compound	symmetry	system	theory	result
AgCO2N3	Pbcm	-	DFT-r2SCAN	net moment 0.00 μB/atom
(111) η-carbide Mo4Co2C surface	-	slab: large	RPBE	adsorption energy of H by RPBE -0.71 eV
Pb2TeS	R-3m	-	DFT-r2SCAN	density 7.81 g/cm³; energy above competing phases 24 meV/atom; cohesive energy 3.28 eV/atom
Mg16FeCo15Ge16	I-42m	-	DFT-r2SCAN	density 5.65 g/cm³; energy above competing phases 19 meV/atom; cohesive energy 3.64 eV/atom; states at Fermi level 0.42 per eV per atom
Rh5Ge2Si	Pbam	-	DFT-r2SCAN	spin polarisation of the current, negative for the minority spin 0.00 %; lowest plasma frequency of any direction 2.01 eV; highest plasma frequency of any direction 2.96 eV; resistivity times mean free path 19.5 10⁻¹⁶ Ω m²; resistivity times mean free path, along the best axis 16.0 10⁻¹⁶ Ω m²; resistivity times mean free path, along the worst axis 29.0 10⁻¹⁶ Ω m²
calcium thiogallate (CaGa2S4)	Cccm	-	r²SCAN+rVV10	density 3.36 g/cm³; energy above competing phases 18 meV/atom; cohesive energy 4.25 eV/atom
(21-2) ScMgCo4B4 surface	P2_1/m	spin-unpolarized	DFT-r2SCAN	work function 4.44 eV
zinc-blende cadmium telluride	F-43m	neutral Cd vacancy defect (Vac_Cd), Cd-rich	r²SCAN+rVV10	defect formation energy 2.77 eV